Computed values

| Compound | Space group | Case | Functional | Remark | Result |
|---|---|---|---|---|---|
| CoPdGe | P4/nmm | - | optB88-vdW | - | density of states within about 0.2 eV of the Fermi level 1.004 states/eV per atom; spin polarisation near the Fermi level -52.20 %; largest spin moment on one atom 0.434 μB |
| face-centered cubic Ti(001) | - | t_film = 16.2 Å | DFT-PBE | - | density of states within about 0.2 eV of the Fermi level 1.930 states/eV per atom |
| WP2 | C2/m | (100) surface, 3.7 Å film | rev-vdW-DF2 | doubtful | density of states within about 0.2 eV of the Fermi level 0.433 states/eV per atom |
| FeB-type TiSi | Pnma | (001) surface, 9.9 Å film | DFT-PBE | - | density of states within about 0.2 eV of the Fermi level 0.816 states/eV per atom |
| CaCo2As2(101) | I4/mmm | t_film = 11.2 Å | DFT-PBE | - | density of states within about 0.2 eV of the Fermi level 0.715 states/eV per atom; spin polarisation near the Fermi level 15.27 %; largest spin moment on one atom 0.366 μB |
| NiGe | - | (001) film, ~9 Å thick, outermost Ge replaced by Si | WC | doubtful | density of states within about 0.2 eV of the Fermi level 0.559 states/eV per atom |
| ZrGa3(100) | I4/mmm | t_film = 5.9 Å | DFT-PBEsol | - | density of states within about 0.2 eV of the Fermi level 0.677 states/eV per atom |
| CaGa2 | - | (10-10) film, with a thickness of about 8 Å | DFT-PBEsol | doubtful | density of states within about 0.2 eV of the Fermi level 0.729 states/eV per atom |